At the MACE-MPA-0 (machine-learned potential) level, YRhPO [P4/nmm] shows a C$_{44}$ of 19.77 GPa, a ν$_H$ of 0.344, a v$_L$ (polycrystal) of 5.129 km/s, a transverse sound velocity v$_t$ of the polycrystalline aggregate of 2.499 km/s and a θ$_D$^el of 334.8 K.